Simulation summary

| crystal | space group | system | functional | result |
|---|---|---|---|---|
| ordered SnS1.5Se0.5 | P3m1, No. 156 | - | GW (G0W0@LDA) | calculated band gap Eg 1.08 eV |
| rocksalt tantalum monocarbide | - | - | r2SCAN | electronic DOS g(EF) 0.313 states/eV per atom; avg. Fermi velocity vF 10.05 10⁵ m/s |
| Hf3Si3N8 | R-3m, No. 166 | - | PBEsol | directional harmonic mean hole mass ⟨1/mh*⟩⁻¹ 0.661 m0 |
| HfZr2CN2 | P-3m1 | - | PET-OMat-S (machine-learned potential) | volume per atom 12.3 A^3/atom |
| InAlNSb | P3m1, No. 156 | - | PBE | E_form -0.05 eV per atom |
| lanthanum copper oxysulfide | P4/nmm, No. 129 | - | PBE | lowest Γ-point phonon frequency excluding acoustic modes (imaginary reported as negative) 61.05 cm⁻¹; orientationally averaged electronic relative permittivity εr,∞ 7.368; isotropically averaged refractive index n(λ → ∞) 2.715 |
| ordered In0.5Al0.5P0.5Sb0.5 | Pmm2, No. 25 | +2.25% uniaxial strain along [100] | PBEsol | first-shell Al bond distance (max.) 2.635 Å; avg. transverse strain εT -0.626 % |
| ordered BaZr0.5Ti0.5O3 | Pmm2, No. 25 | -0.75% biaxial strain in the (001) plane | MACE-MPA-0 (machine-learned potential) | volume per atom 14.4 A^3/atom |